Simulation summary

compound, symmetry, case, method, remark, result
Fe2NiB, I-4, +1% uniaxial strain along [001], PET-OMat-S (machine-learned potential), -, volume 9.6 Å³/atom
zirconium iridium bismuth antimonide Zr₆IrBiSb, P-6, -, PET-OMat-S (machine-learned potential), -, volume 22.4 Å³/atom
intermetallic VNi, R-3m, -, DFT-HSE06, doubtful: it includes the strain energy of another functional's geometry, formation energy 0.12 eV/atom
triuranium octoxide, Cmmm, +0.75% biaxial strain in the (010) plane, PBEsol+U, -, net magnetic moment 0.18 μB/atom
intermetallic Pd₃Al, Pm-3m, -, WC, -, density of states within about 0.2 eV of the Fermi level 0.764 states/eV per atom; mean Fermi velocity 3.608 10⁵ m/s; shear modulus (Hill average) 62.91 GPa; Young's modulus (Hill average) 170.0 GPa; elastic constant C11 234.2 GPa; elastic constant C12 169.2 GPa
intermetallic MnIrCoAl, P4/nmm, +2.4% uniaxial strain along [001], DFT-r2SCAN, -, volume 13.0 Å³/atom
C2H16B9N, P21, -, DD-PBE0, -, theoretical band gap 5.75 eV
intermetallic Mn₂Ir₃Zn, P4/mmm, -, vdW-DF-cx, not the ground state, theoretical band gap 0.00 eV
TaIr3Al2, P4/mmm, at 10 GPa, DFT-HSE06, -, theoretical band gap 0.00 eV
rubidium tetrathioarsenate, I-43m, -, DFT-HSE06, -, mean electron effective mass 0.50 m_e
Ca2HfNbSe6, P4/mmm, on the lattice of Sr2HfNbSe6, vdW-DF, -, density of states within about 0.2 eV of the Fermi level 0.345 states/eV per atom
L12 TiPd₃, -, +2.4% biaxial strain in the (111) plane, DFT-r2SCAN, -, "energy relative to the unstrained cell 19.05 meV/atom; mean in-plane stress, positive in tension 8.100 GPa"